At the DD-r2SCAN level, the Au<sub>Sn</sub> defect in rutile tin dioxide (M<sub>tot</sub> = 1 μ_B at q = 0, M<sub>tot</sub> = 2 μ_B at q = -1) (remark: the spin is unsure; such values missed their lab check) shows a photoluminescence linewidth at 0 K for recombination of a valence-band hole with the defect in charge state -1 of 0.50 eV.